a-In-Zn-O (cation ratio In:Zn = 2:1), Zn atom (neighbours O at 1.90, 1.97, 1.99 and 2.02 Å; nearest metal Zn at 2.78 Å; 2.25 Å from the defect) at an O vacancy (charge +2; the missing O was bonded to 3 In and 1 Zn; nearest metals In at 2.1 Å, In at 2.2 Å, Zn at 2.3 Å, In at 2.7 Å and Zn at 3.2 Å) / r2SCAN meta-GGA (remark: not checked against measurements; a learned potential made the glass; includes a lasting rearrangement of the glass; without the cell's charged background, about 0.2 eV higher per unit of positive charge; with the core hole its sign may differ) / initial-state Zn 1s binding-energy shift (relative to its element's mean in the defect-free film): -0.09 eV / initial-state Zn 1s binding-energy shift (relative to the same atom without the defect): 0.53 eV